Computed values

Compound	Case	Functional	Shortest adsorbate–surface Ga–O distance [Å]	Largest change in Ga–C bond distance upon adsorption [Å]
GaMe3 adsorbed on hydroxylated monoclinic ZrO2(001), with 7.5 bridging OH per nm²	molecularly adsorbed at 0.93 per nm²	r2SCAN+rVV10	2.06	0.046